ordered Sn0.25Si0.25Ge0.5 [P-4m2], +0.75% biaxial strain in the (100) plane by PBE => volume 26 Å³/atom
SrCaAl2O6 [P4/mmm], at 6 GPa by SCAN => density of states within about 0.2 eV of the Fermi level 0.602 states/eV per atom
Mo2Rh3 [P-3m1], at 5 GPa by PBEsol => lattice constant a 2.699 Å, lattice constant c 22.35 Å, density 11.80 g/cm³, mean distance to the nearest neighbour 2.653 Å, shortest distance from Mo to its first shell of neighbours 2.634 Å, longest distance from Mo to its first shell of neighbours 2.888 Å
3C-silicon carbide, -2.4% uniaxial strain along [001] by GLLB-SC => electron effective mass 0.31 m_e [expt.: unstrained SiC (zincblende, F-43m): electron mass 0.31 m_e]
Ga2Te2ClI, 2D sheet, +0.75% biaxial strain in its plane by PW91 (remark: doubtful: the k-points may have missed a band edge, or a crossing of bands) => electron effective mass 0.36 m_e
KLiTa2O6 [R32] by PBEsol (remark: doubtful) => lattice constant c 13.71 Å
HfZrNbN3 [Imm2], +2.25% biaxial strain in the (100) plane, other dimensions held by LDA => density of states within about 0.2 eV of the Fermi level 0.360 states/eV per atom
In2GaYN4 [Pm] by PBEsol (remark: without LO-TO splitting) => highest zone-center phonon 630 cm-1